According to dielectric-dependent range-separated hybrid r2SCAN, a freestanding 2H-phase MoS$_2$ monolayer with one S atom replaced by O under 2% in-plane biaxial tension has a most stable charge with Fermi level in mid gap of 0.00 e and an only stable charge of 0.00 e.